DFT results

formula, symmetry, functional, result
Zn4Cu5Mg, "P4/mmm, #123", DFT (r2SCAN), states at the Fermi level per eV per atom of its element (Cu 3d) 0.066; states at the Fermi level per eV per atom of its element (Zn 3d) 0.006
Sn2Zn2La, "I4/mmm, #139", DFT (r2SCAN), states at the Fermi level per eV per atom of its element (La 5d) 0.32; states at the Fermi level per eV per atom of its element (La 4f) 0.12; states at the Fermi level per eV per atom of its element (Zn 3d) 0.006; states at the Fermi level per eV per atom of its element (Sn 5s) 0.059; states at the Fermi level per eV per atom of its element (Sn 5p) 0.24
Cr2P3O10, "P21/m, #11", r2SCAN+U, states at the Fermi level per eV per atom of its element (Cr 3d) 0.97; states at the Fermi level per eV per atom of its element (P 3p) 0.014; states at the Fermi level per eV per atom of its element (O 2p) 0.045
PdRhZr2, "Amm2, #38", DFT (r2SCAN), states at the Fermi level per eV per atom of its element (Zr 4d) 1.04; states at the Fermi level per eV per atom of its element (Rh 4d) 0.28; states at the Fermi level per eV per atom of its element (Pd 4d) 0.13
PrLi3Sb2, "P-3m1, #164", DFT (r2SCAN), states at the Fermi level per eV per atom of its element (Pr 5d) 0.060; states at the Fermi level per eV per atom of its element (Sb 5s) 0.00; states at the Fermi level per eV per atom of its element (Sb 5p) 0.011
Au5PtSr6, "Cmmm, #65", DFT (r2SCAN), states at the Fermi level per eV per atom of its element (Sr 4d) 0.80; states at the Fermi level per eV per atom of its element (Pt 5d) 0.13; states at the Fermi level per eV per atom of its element (Au 5d) 0.044
Gd3Ir, Pnma, DFT (r2SCAN), states at the Fermi level per eV per atom of its element (Gd 5d) 0.74; states at the Fermi level per eV per atom of its element (Gd 4f) 0.023; states at the Fermi level per eV per atom of its element (Ir 5d) 0.21
NiScS2, P3m1, DFT (r2SCAN), states at the Fermi level per eV per atom of its element (Ni 3d) 1.33; states at the Fermi level per eV per atom of its element (Sc 3d) 0.22; states at the Fermi level per eV per atom of its element (S 3p) 0.25
Pt6MgGe, "P4/mmm, #123", DFT (r2SCAN), states at the Fermi level per eV per atom of its element (Pt 5d) 0.77; states at the Fermi level per eV per atom of its element (Ge 4s) 0.011; states at the Fermi level per eV per atom of its element (Ge 4p) 0.084
Co2La2P2N, "C2/m, #12", DFT (r2SCAN), states at the Fermi level per eV per atom of its element (La 5d) 0.43; states at the Fermi level per eV per atom of its element (La 4f) 0.14; states at the Fermi level per eV per atom of its element (Co 3d) 1.19; states at the Fermi level per eV per atom of its element (P 3p) 0.38; states at the Fermi level per eV per atom of its element (N 2p) 0.35
Mg2Ir2Si, C2/c, DFT (r2SCAN), states at the Fermi level per eV per atom of its element (Ir 5d) 0.21; states at the Fermi level per eV per atom of its element (Si 3p) 0.16
FeNiP4, P2/m, DFT (r2SCAN), states at the Fermi level per eV per atom of its element (Fe 3d) 0.23; states at the Fermi level per eV per atom of its element (Ni 3d) 0.094; states at the Fermi level per eV per atom of its element (P 3p) 0.11
Au2Y5Si2, "Cmce, #64", DFT (r2SCAN), states at the Fermi level per eV per atom of its element (Y 4d) 0.89; states at the Fermi level per eV per atom of its element (Au 5d) 0.062; states at the Fermi level per eV per atom of its element (Si 3p) 0.31
La2IrSi3, P6/mmm, DFT (r2SCAN), states at the Fermi level per eV per atom of its element (La 5d) 0.42; states at the Fermi level per eV per atom of its element (La 4f) 0.053; states at the Fermi level per eV per atom of its element (Ir 5d) 0.29; states at the Fermi level per eV per atom of its element (Si 3p) 0.17
FeScSi2, "Cmce, #64", DFT (r2SCAN), states at the Fermi level per eV per atom of its element (Sc 3d) 0.44; states at the Fermi level per eV per atom of its element (Fe 3d) 0.69; states at the Fermi level per eV per atom of its element (Si 3p) 0.17
La4Sb2AsTe, "P2/m, #10", r2SCAN+rVV10, states at the Fermi level per eV per atom of its element (Te 5s) 0.002; states at the Fermi level per eV per atom of its element (Te 5p) 0.046